DFT results

Within optB88-vdW, the (010) surface of SrS3 (space group Aea2) (16.1 Å film) is found to have a theoretical smallest valence-to-conduction band gap at the same k-point of 1.249 eV. A Pb dopant on a Si site (Pb_Si) in rhombohedral V3Mn4Si (space group R-3m) (1 out of 4) was studied in PBEsol, where its DOS within ~0.4 eV of EF equals 0.627 states/eV per atom, its spin polarisation near the Fermi level equals -29.42 %, its net spin magnetisation per cell equals 3.814 μB and its largest atomic spin magnetic moment equals 0.571 μB. a tetragonal YV2Al4(101) slab (space group I4/mmm) (t_film = 12.3 Å) was studied in r2SCAN, where its DOS within ~0.2 eV of EF equals 0.819 states/eV per atom. a tetragonal MoFe4(101) slab (space group I4/mmm) (t_film = 8.4 Å) was studied in r2SCAN (remark: doubtful), where its average nearest-neighbour interatomic distance equals 2.451 angstrom, its distance between the top and bottom atomic planes of the slab equals 7.739 angstrom and its shortest interatomic distance equals 2.394 angstrom. Within r2SCAN+rVV10, tetragonal Si7C (space group I-42m) is found to have an atomic volume of 17.1 Å³/atom. A Cu dopant on a Pd site (Cu_Pd) in tetragonal Nb6VPd (space group I4/mmm) (1 out of 4) was studied in PBEsol, where its ΔE_sub equals 1.04 eV. full-Heusler HfNi2Sn (space group Fm-3m) was studied in PBEsol+DMFT, where its maximum PM-phase persistent d-shell moment equals 0.052 μB and its largest instantaneous d-electron local moment equals 0.970 μB. A two-dimensional crystal of monoclinic HfSTe (space group P2/m) (2-layer) was studied in rVV10, where its theoretical VBM–CBM gap equals 0.00 eV. A (001) surface slab of Mo2Pd3 (~10 Å thick ({100} of the parent cubic lattice)) was studied in PBEsol, where its DOS within ~0.2 eV of EF equals 0.881 states/eV per atom. Within HISS, Ru substituting for Co (site 6 of 8) in Co4Ni2Cu (space group P3m1) (12.5% Ru) is found to have a DOS within ~0.4 eV of EF of 0.312 states/eV per atom, a spin polarisation near the Fermi level of -31.18 % and a largest atomic spin magnetic moment of 2.117 μB. cubic K4Ba4Hg4BiSb3 (space group P-43m) was studied in SevenNet-l3i5 (machine-learned potential), where its Hill shear modulus equals 6.02 GPa, its Hill Young's modulus EH equals 16.33 GPa, its maximum zone-centre phonon frequency ω_max of the modelled cell equals 107.3 cm⁻¹, its enthalpy of mixing ΔH_mix from the F-43m end members KBaHgBi and KBaHgSb equals -0.551 meV atom⁻¹, its polycrystalline Poisson's ratio ν (Hill average) equals 0.357 and its longitudinal sound velocity vl (polycrystalline) equals 2.192 km s⁻¹. Within HSE06, neutral Al on the Cr site (AlCr) in cubic CrAl7 (space group Fm-3m) (aluminum-rich, 32 atoms/cell) (remark: doubtful: it includes the strain energy of another functional's geometry) is found to have a formation energy of 0.11 eV. Sr2Ca2MgCdP4 (space group Cm) was studied in LDA (remark: doubtful: it includes the strain energy of another functional's geometry), where its enthalpy of mixing ΔH_mix from the Cmc21 end members SrCaMgP2 and SrCaCdP2 equals -0.210 meV atom⁻¹. The (001) surface of MnCo8 (space group I4/mmm) (3.5 Å film) was studied in r2SCAN, where its surface energy per unit area equals 2.34 J m⁻². Within PET-OMAD-S (machine-learned potential), tetragonal ordered Mg0.5Hg0.5Te (space group I-42d) is found to have a ΔEf of -0.47 eV per atom. a tetragonal Y3AuZn2(110) slab (space group P4/mmm) (t_film = 10.0 Å) was studied in PBEsol, where its DOS within ~0.2 eV of EF equals 0.832 states/eV per atom. CuLi4 (space group I4/m) was studied in MACE-MPA-0 (machine-learned potential), where its atomic volume equals 16.3 Å³/atom. an orthorhombic IrIn3(100) slab (space group Pnma) (t_film = 3.7 Å) was studied in HSE06, where its vacuum work function equals 3.58 eV. a trigonal TlMnSbI6(11-20) slab (space group P312) (t_film = 3.8 Å) was studied in r2SCAN, where its ionization potential equals 6.15 eV. Within r2SCAN, an orthorhombic CoIn2(100) slab (space group Fddd) (t_film = 5.2 Å) is found to have a magnetization M of 0.45 μB per atom. a rhombohedral Ag4In(10-11) slab (space group R-3m) (t_film = 5.1 Å) was studied in PBEsol, where its vacuum work function equals 4.28 eV. Within r2SCAN, a neutral Al vacancy in Ti3MoAl2 (space group P-3m1) (54-atom cell) is found to have a maximum host-atom displacement Δr_max of 0.278 angstrom. a rhombohedral SrCrF6(11-20) slab (space group R-3m) (t_film = 3.6 Å) was studied in r2SCAN, where its electron affinity equals 7.00 eV. A sheet of Tl2O (space group R-3m) (4 layers) was studied in LDA, where its electron affinity equals 4.24 eV. The (110) surface of TiAu3Zn2 (space group P4/mmm) (10.8 Å film) was studied in r2SCAN+D3(BJ)-ATM, where its DOS within ~0.2 eV of EF equals 0.464 states/eV per atom and its largest atomic spin magnetic moment equals 1.228 μB. The (110) surface of Cs2Pd3S4 (space group Fmmm) (10.8 Å film) was studied in r2SCAN (remark: doubtful: the cells may differ in a second way, such as a distortion that only some of them made, so their differences needn't come from the stated change), where its distance between the top and bottom atomic planes of the slab equals 8.927 angstrom. a monoclinic K3Sb2(110) slab (space group C2/c) (t_film = 6.4 Å) was studied in vdW-DF3-opt2, where its vacuum work function equals 2.02 eV. Ga2Al3BAs6 (space group Pm) was studied in r2SCAN, where its lattice parameter a equals 6.787 angstrom, its lattice parameter b equals 3.908 angstrom and its length of lattice vector c equals 9.609 angstrom. orthorhombic Cs2SnBrI3 (space group Immm) was studied in HSE06, where its lattice parameter a equals 5.874 angstrom, its lattice parameter b equals 6.222 angstrom, its length of lattice vector c equals 19.47 angstrom, its ρ_calc equals 3.944 g/cm^3, its average nearest-neighbour interatomic distance equals 3.294 angstrom and its shortest interatomic distance equals 2.937 angstrom. A Pb dopant on an Al site (PbAl) (next to 6 Al and 6 Mn) in orthorhombic MnAl2 (space group Cmcm) (1 out of 24) was studied in LDA (remark: not the ground state), where its DOS within ~0.4 eV of EF equals 0.531 states/eV per atom, its spin polarisation near the Fermi level equals -32.18 %, its net spin magnetisation per cell equals 24.9 μB and its largest atomic spin magnetic moment equals 2.491 μB. Within r2SCAN, L12 PdCu3 (space group Pm-3m) is found to have a DOS within ~0.4 eV of EF of 0.359 states/eV per atom. A neutral V-on-Al antisite in V2AlN (space group R-3m) (28-atom cell) was studied in PBEsol+DMFT, where its maximum PM-phase persistent d-shell moment equals 0.370 μB and its largest instantaneous d-electron local moment equals 1.887 μB.